Calculated properties

Task: estimate the r2SCAN+rVV10 result for the reaction B2H6 → B2H6* (in which its B-H bond parts) on amorphous Al2O3 with 7.2 OH/nm² (1.11 nm² cell) (remark: one patch of a glass that a learned potential made; the slab has a lower form).
Answer: B-O distance at the transition state (a bond that the reaction forms) 1.98 Å, B-H distance at the transition state (a bond that the reaction breaks) 1.57 Å and lower bound on the transition state's imaginary frequency 290 cm-1